DFT results

Formula & Space group & Method & Result \\
\hline
Ti$_2$Nb$_4$In$_3$C$_3$ & C2/c, #15 & DFT (r2SCAN) & Ti 3d PDOS at E$_F$ (states/eV/Ti atom) 0.60; Nb 4d PDOS at E$_F$ (states/eV/Nb atom) 0.55; In 5s PDOS at E$_F$ (states/eV/In atom) 0.007; In 5p PDOS at E$_F$ (states/eV/In atom) 0.13; C 2p PDOS at E$_F$ (states/eV/C atom) 0.052 \\
MgIrGa & P-6m2, #187 & DFT (r2SCAN) & plasma frequency ω$_p$ 6.47 eV; RMS Fermi velocity 9.42 ×10⁵ m/s; λ × ρ$_0$ 11.6 ×10⁻¹⁶ Ω m²; ω$_p$,min 3.81 eV; maximum plasma frequency 7.45 eV; ρ × λ (best axis) 9.13 ×10⁻¹⁶ Ω m² \\